Calculated properties

Calculations on Hf2Zr2CN3 [Imm2] (ε_biax = -2% in the (010) plane) with PBEsol yield a longest C bond length in the first coordination shell of 2.293 Å and an out-of-plane strain ε⊥ for the (010) orientation of 0.772 %.
Calculations on Ta3CN2 [Imm2] (ε_biax = +3% in the (001) plane) with PBEsol yield a longest C bond length in the first coordination shell of 2.195 Å and an out-of-plane strain ε⊥ for the (001) orientation of -2.047 %.